OFR2 gives HfZrTaSe6 (space group P3m1, #156) (remark: doubtful: it includes the strain energy of another functional's geometry) a formation energy of -1.23 eV/atom. r²SCAN gives Y3Cu4As4 (space group Immm, #71) a formation energy of -0.85 eV/atom. GGA-PBEsol gives MgHg3S4 (space group R3m, #160) a formation energy of -0.48 eV/atom. HSE predicts that MgSn3Se3Te (space group Pmm2, #25) (remark: doubtful: it includes the strain energy of another functional's geometry) has a formation energy of -0.55 eV/atom. GGA-PBEsol predicts that manganese(II) carbodiimide (MnCN2) (space group P63/mmc, #194) (remark: not the ground state) has a formation energy of 0.05 eV/atom. rSCAN predicts that ZnTiH6 (space group R-3m, #166) (remark: doubtful: it includes the strain energy of another functional's geometry) has a formation energy of 0.27 eV/atom. PET-OMat-S (machine-learned potential) predicts that TaV2Ni6Zn3 (space group Cmmm) has a formation energy of -0.24 eV/atom. GGA-PBEsol gives BaSrZr2O6 (space group Pmma, #51) (Pmma configuration, 67% heteroatomic pairs) a formation energy of -3.41 eV/atom. SevenNet-l3i5+D3(BJ) (machine-learned potential) gives Rb3NbO4 (space group I-42m, #121) a formation energy of -2.14 eV/atom. GGA-PBEsol gives Mn3STe2 (space group P3m1) a formation energy of 0.01 eV/atom. r²SCAN gives Rh2CoIn (space group I4/mmm, #139) (remark: doubtful: the cell isn't fully relaxed) a formation energy of -0.17 eV/atom. r²SCAN predicts that TiWAl6 (space group C2/m, #12) has a formation energy of -0.33 eV/atom. HSE predicts that cubic Rb2KYF6 has a formation energy of -3.45 eV/atom. GGA-PBEsol gives Lu2TaNbO8 (space group P2, #3) a formation energy of -3.24 eV/atom. SevenNet-l3i5 (machine-learned potential) predicts that FeNi3 (space group I4/mmm, #139) has a formation energy of -0.08 eV/atom. MS1 gives U2Zr (space group P6/mmm, #191) a formation energy of 0.16 eV/atom. GGA-PBEsol gives GeBi2S4 (space group I-4m2, #119) a formation energy of -0.25 eV/atom. r2SCAN-L predicts that Zr4InCdC2 (space group P-6m2, #187) (remark: doubtful: it includes the strain energy of another functional's geometry) has a formation energy of -0.70 eV/atom. DFT-LDA gives Mn2InAl (space group P4/mmm) (remark: doubtful: it includes the strain energy of another functional's geometry) a formation energy of 0.02 eV/atom. GGA-PBEsol gives RbLiMgSe2 (space group I-4m2, #119) a formation energy of -1.28 eV/atom. SevenNet-0 (machine-learned potential) predicts that palmierite-type Ba3Nb2O8 has a formation energy of -2.88 eV/atom. SCAN gives Zr2TiVS8 (space group P-3m1, #164) (remark: doubtful: it includes the strain energy of another functional's geometry) a formation energy of -1.52 eV/atom. MACE-MPA-0 (machine-learned potential) predicts that YSc2Se3 (space group P-3m1, #164) has a formation energy of -1.65 eV/atom. revTPSS gives cesium lead iodide dibromide (CsPbIBr2) (space group Cmc21, #36) (remark: doubtful: it includes the strain energy of another functional's geometry) a formation energy of -1.31 eV/atom. r²SCAN gives ScIn3S6 (space group R32, #155) (R32 configuration, 50% heteroatomic pairs) a formation energy of -1.09 eV/atom. GGA-PBEsol gives AgAlZr2O6 (space group Pmm2, #25) a formation energy of -2.62 eV/atom. GGA-PBEsol gives Ni3CuInBi (space group P3m1, #156) a formation energy of 0.05 eV/atom. RPA@r2SCAN predicts that Sc2AsSb (space group P63/mmc) has a formation energy of -1.27 eV/atom. r2SCAN+D4 predicts that MgCd3SeTe3 (space group Cm, #8) (remark: doubtful: it includes the strain energy of another functional's geometry) has a formation energy of -0.72 eV/atom. r²SCAN predicts that mercury(II) sulfide (HgS) (space group R3m, #160) has a formation energy of -0.19 eV/atom. As measured, HgS (P3121) has a formation enthalpy of -58.16 kJ/mol (298 K, red form). r2SCAN+rVV10 predicts that Si6H22N2O6P2 (space group P21/c, #14) (remark: doubtful: it includes the strain energy of another functional's geometry) has a formation energy of -0.59 eV/atom. SevenNet-0 (machine-learned potential) gives InAlS2 (space group R-3m) a formation energy of -0.75 eV/atom.